| crystal | system | functional | remark | result |
|---|---|---|---|---|
| a-SiO₂ (4.1 OH/nm²) | reaction C3H9OSi* + H* → C3H10OSi at a full inhibitor layer of hexamethyldisilazane (bound by SiMe3(NHSiMe3) + H* → SiC3H9* + SiC3H11N; 2.8 per nm²), in-plane cell area 1.45 nm² | HSE06-D3(BJ)//r2SCAN+rVV10 | r2SCAN+rVV10 missed its lab check on layers' densities and losses; a lower path may exist; an unconfirmed saddle; one patch of a glass that a learned potential made; the slab has a lower form | reaction barrier 1.59 eV |
| Si(100)-(2×1):H with one H per dimer atom | reaction Ru(cymene)(chd) → Ru(cymene)* + chd (Ru(cymene)(chd) = (1,3-cyclohexadiene)(p-cymene)ruthenium), in-plane cell area 1.18 nm² | HSE06-D3(BJ)//r2SCAN+rVV10 | r2SCAN+rVV10 missed its lab check on barriers; a lower path may exist; crowded by its periodic images | activation barrier relative to the adsorbed state 1.61 eV; apparent barrier (transition state vs. separated reactants) 0.68 eV |